Crystal  Space group  System  Method  Remark  Largest spin moment on one atom [μB]
CrAsSe  P213, #198  (001) slab, 6.0 Å film  HSE06  -  3.210
MnBeSe2  P-4m2, #115  -  LDA  -  4.132
ScCrO3  Pnma  (001) surface, 10.0 Å film  r2SCAN  not the ground state  2.515
Be2Hg5Te7  Cm  neutral Hg vacancy (site 4 of 5), 42-atom cell  B1WC  -  0.054